Computed values

With HSE06 hybrid DFT, we obtain for Ta₃W₂CN₄ (P3m1) a calculated band-gap energy of 0.0 eV.